Computed values

| formula | symmetry | system | functional | remark | result |
|---|---|---|---|---|---|
| Ta2TiWC3 | R3m | - | hybrid DFT (HSE06) | - | density of electronic states g(E) within roughly 0.2 eV on either side of the Fermi level 0.343 states/eV per atom |
| AuPd | I41/amd | - | DFT (r2SCAN) | - | density of electronic states g(E) within roughly 0.2 eV on either side of the Fermi level 0.567 states/eV per atom; direction-averaged Drude plasma frequency 4.678 eV; unscreened plasma energy in the basal plane 4.673 eV; c-axis unscreened plasma energy 4.689 eV; orientation-averaged ρλ product 17.54 10⁻¹⁶ Ω m²; in-plane ρ0 × λ (⊥ c) 17.73 10⁻¹⁶ Ω m² |
| Mg2NbPd3 | P4/mmm | +2% biaxial strain parallel to (100), zero out-of-plane strain | DFT-PBEsol | - | density of electronic states g(E) within roughly 0.2 eV on either side of the Fermi level 0.450 states/eV per atom; average of the two in-plane principal stresses (tension taken as positive) 5.451 GPa |
| Mn2Ge | P63/mmc | +4.5% [0001]/[11-20] shear strain | DFT (LDA) | - | density of electronic states g(E) within roughly 0.2 eV on either side of the Fermi level 1.116 states/eV per atom; spin polarization P close to the Fermi level -23.15 %; highest spin magnetic moment among all atomic sites 2.372 μB |
| Hf3GeC | Cmcm | same cell size and shape as Hf3SiC | r2SCAN+rVV10 | - | density of electronic states g(E) within roughly 0.2 eV on either side of the Fermi level 0.444 states/eV per atom |
| CdZr2N | R3m | - | DFT (r2SCAN) | - | density of electronic states g(E) within roughly 0.2 eV on either side of the Fermi level 0.462 states/eV per atom; avg. Fermi velocity vF 3.995 10⁵ m/s; direction-averaged Drude plasma frequency 3.784 eV; unscreened plasma energy in the basal plane 4.109 eV; c-axis unscreened plasma energy 3.033 eV; orientation-averaged ρλ product 16.54 10⁻¹⁶ Ω m² |
| PdNi2Ge4 | R-3m | - | DFT (r2SCAN) | - | density of electronic states g(E) within roughly 0.2 eV on either side of the Fermi level 0.316 states/eV per atom |
| ZrRuN | P4/nmm | - | DFT-PBEsol | - | density of electronic states g(E) within roughly 0.2 eV on either side of the Fermi level 0.734 states/eV per atom; Hill shear modulus 144.3 GPa; Hill-averaged Young's modulus 367.4 GPa; elastic tensor component C11 443.7 GPa; elastic tensor component C12 226.4 GPa; elastic tensor component C13 157.5 GPa |
| PdO2F | C2221 | - | TM | - | density of electronic states g(E) within roughly 0.2 eV on either side of the Fermi level 0.476 states/eV per atom |
| ordered In0.8Ga0.2As0.2Sb0.8 | R3m | P = 3 GPa | DFT-PBEsol | - | density of electronic states g(E) within roughly 0.2 eV on either side of the Fermi level 0.043 states/eV per atom |
| Ru5Ag3 | Amm2 | - | DFT-PBEsol | - | density of electronic states g(E) within roughly 0.2 eV on either side of the Fermi level 1.081 states/eV per atom; Hill shear modulus 46.93 GPa; Hill-averaged Young's modulus 130.2 GPa; polycrystalline Poisson's ratio ν (Hill average) 0.388; isotropic aggregate VP 4.693 km s⁻¹; transverse elastic wave velocity in the polycrystal 2.009 km s⁻¹ |
| MgZr3N4 | I4/mmm | - | OFR2 | - | density of electronic states g(E) within roughly 0.2 eV on either side of the Fermi level 0.222 states/eV per atom |
| Ti3Cu | Pm-3n | same cell size and shape as Ti3Au | MS2 | - | density of electronic states g(E) within roughly 0.2 eV on either side of the Fermi level 1.251 states/eV per atom |
| ScPt2Cd | I-4m2 | - | DFT-PBEsol | - | density of electronic states g(E) within roughly 0.2 eV on either side of the Fermi level 0.344 states/eV per atom; avg. Fermi velocity vF 5.622 10⁵ m/s; Hill shear modulus 57.26 GPa; Hill-averaged Young's modulus 153.9 GPa; elastic tensor component C11 221.8 GPa; elastic tensor component C12 159.1 GPa |
| SrPtGa3 | I4mm | P = 5 GPa | BEEF-vdW | - | density of electronic states g(E) within roughly 0.2 eV on either side of the Fermi level 0.410 states/eV per atom |
| Au3Ga2B | Pmm2 | on the lattice of Ir3Ga2B | DFT (r2SCAN) | - | density of electronic states g(E) within roughly 0.2 eV on either side of the Fermi level 0.261 states/eV per atom; direction-averaged Drude plasma frequency 6.118 eV; orientation-averaged ρλ product 11.99 10⁻¹⁶ Ω m² |
| Ru3Mo3N4 | P4mm | - | DFT-PBEsol | - | density of electronic states g(E) within roughly 0.2 eV on either side of the Fermi level 0.747 states/eV per atom; spin polarization P close to the Fermi level 2.83 %; highest spin magnetic moment among all atomic sites 0.392 μB |
| W2Cr3Mo | Amm2 | - | hybrid DFT (HSE06) | - | density of electronic states g(E) within roughly 0.2 eV on either side of the Fermi level 0.427 states/eV per atom |
| LaZrC | Pmmn | - | HSE12s | - | density of electronic states g(E) within roughly 0.2 eV on either side of the Fermi level 0.790 states/eV per atom |
| FePt2Ni | P4/mmm | - | DFT (LDA) | - | density of electronic states g(E) within roughly 0.2 eV on either side of the Fermi level 1.075 states/eV per atom; avg. Fermi velocity vF 2.756 10⁵ m/s; spin polarization P close to the Fermi level -56.49 %; highest spin magnetic moment among all atomic sites 2.901 μB |
| ScMoSnN | P-3m1 | - | DFT-PBEsol | - | density of electronic states g(E) within roughly 0.2 eV on either side of the Fermi level 0.547 states/eV per atom; Hill shear modulus 64.99 GPa; Hill-averaged Young's modulus 170.4 GPa; elastic tensor component C11 232.5 GPa; elastic tensor component C12 144.3 GPa; elastic tensor component C13 86.29 GPa |
| ZrMn2 | I4/mmm | - | DFT-PBEsol | - | density of electronic states g(E) within roughly 0.2 eV on either side of the Fermi level 1.116 states/eV per atom; avg. Fermi velocity vF 3.110 10⁵ m/s |
| Ta3InB | Pm-3m | same cell size and shape as Zr3InB | DFT (r2SCAN) | - | density of electronic states g(E) within roughly 0.2 eV on either side of the Fermi level 1.253 states/eV per atom; direction-averaged Drude plasma frequency 3.196 eV; orientation-averaged ρλ product 11.81 10⁻¹⁶ Ω m² |
| AgCu3Ga2 | P3m1 | - | DFT (r2SCAN) | - | density of electronic states g(E) within roughly 0.2 eV on either side of the Fermi level 0.283 states/eV per atom; direction-averaged Drude plasma frequency 8.281 eV; unscreened plasma energy in the basal plane 8.477 eV; c-axis unscreened plasma energy 7.875 eV; orientation-averaged ρλ product 8.161 10⁻¹⁶ Ω m²; in-plane ρ0 × λ (⊥ c) 7.477 10⁻¹⁶ Ω m² |
| Ti3S2Te4 | P3m1 | at 2 GPa | hybrid DFT (HSE06) | doubtful: the average over energy may be far from the value at the Fermi level itself, and can even change the other way | density of electronic states g(E) within roughly 0.2 eV on either side of the Fermi level 0.262 states/eV per atom |
| Nb3Ru | Fm-3m | - | OFR2 | - | density of electronic states g(E) within roughly 0.2 eV on either side of the Fermi level 0.570 states/eV per atom; avg. Fermi velocity vF 5.373 10⁵ m/s |
| Ta5Cu | Cmmm | - | DFT-PBEsol | - | density of electronic states g(E) within roughly 0.2 eV on either side of the Fermi level 1.050 states/eV per atom; Hill shear modulus 60.22 GPa; Hill-averaged Young's modulus 164.3 GPa; direction-averaged Drude plasma frequency 5.238 eV; orientation-averaged ρλ product 7.878 10⁻¹⁶ Ω m²; polycrystalline Poisson's ratio ν (Hill average) 0.364 |
| Hf2ZrSe2Te4 | P3m1 | [11-20] axis strained uniaxially by -0.8% | r2SCAN+D3(BJ) | - | density of electronic states g(E) within roughly 0.2 eV on either side of the Fermi level 0.157 states/eV per atom; energy relative to the unstrained structure 0.553 meV/atom; uniaxial stress (tension positive) -0.685 GPa |
| ScAu2Sn | I4/mmm | - | DFT (r2SCAN) | - | density of electronic states g(E) within roughly 0.2 eV on either side of the Fermi level 0.347 states/eV per atom; avg. Fermi velocity vF 9.121 10⁵ m/s; direction-averaged Drude plasma frequency 6.285 eV; unscreened plasma energy in the basal plane 6.282 eV; c-axis unscreened plasma energy 6.293 eV; orientation-averaged ρλ product 11.86 10⁻¹⁶ Ω m² |
| CuGaSe2 | P3m1 | - | hybrid DFT (HSE06) | - | density of electronic states g(E) within roughly 0.2 eV on either side of the Fermi level 0.063 states/eV per atom |
| GaSb3As4 | P-3m1 | - | optB88-vdW | - | density of electronic states g(E) within roughly 0.2 eV on either side of the Fermi level 0.408 states/eV per atom |
| BaRhNiGa2 | I-4m2 | - | LDA (VWN) | - | density of electronic states g(E) within roughly 0.2 eV on either side of the Fermi level 0.408 states/eV per atom |